DFT-PBEsol gives LaRhAs (I41md) a formation energy of -1.14 eV per atom.
DFT-r2SCAN gives NbNi2 (No. 63) a formation energy of -0.23 eV per atom.